[HSE12s] hexagonal LaLi3Al2 (#191): density of states within about 0.2 eV of the Fermi energy = 0.573 states/eV per atom
[WC] trigonal CrVMoN3 (#156), on the lattice of CrVZrN3 (remark: doubtful): density of states within about 0.2 eV of the Fermi energy = 0.648 states/eV per atom, spin polarisation near the Fermi level = -37.35 %, largest local spin magnetic moment μ_spin = 2.010 μB